First-principles data

Rb2NaLiYb4I12 [C2/m] by r2SCAN+rVV10 → incompressibility 14 GPa
VMoC [Pca21] by DFT (r2SCAN) → incompressibility 287 GPa
Cs3Na2Ti8O18 [Cm] by DFT (r2SCAN) → incompressibility 59 GPa
Tm3MgPt12 [P4/mmm] by DFT (r2SCAN) → incompressibility 201 GPa